First-principles data

- monoclinic KCu$_{2}$H$_{3}$P$_{2}$O$_{8}$F$_{2}$ [C2/m]: hybrid DFT (HSE06) calculated band gap 4.22 eV
- tetragonal NiAg$_{6}$Al$_{2}$ [I4/mmm]: DFT (r2SCAN) crystal density 8.90 g/cm^3, energy relative to the most stable decomposition products 30 meV per atom, atomisation energy per atom 3.39 eV/atom, DOS at the Fermi level 0.25 per eV per atom
- K3BiO3 [I-43m]: G0W0 with spin-orbit coupling calculated band gap 4.91 eV
- tetragonal BaCa$_{4}$S$_{5}$ [I4/mmm]: DFT (r2SCAN) crystal density 2.99 g/cm^3, energy relative to the most stable decomposition products 79 meV per atom, atomisation energy per atom 4.88 eV/atom